DD-PBE0 on HSE06 geometries run on diamond cubic Si (Fd-3m), Ge on Si's site next to Zn on Si's site, charge +1, spin 3/2, about C3v symmetry, nucleus: Si with 4 Si at 2.35 to 2.36 Å, 3.82 Å from the atom with the most spin, mean of 3 alike (remark: the ground state is unsure; probably depends on the cell's size; sensitive to the k-mesh) finished: net spin on the atom (in its Voronoi cell) = 0.037 electrons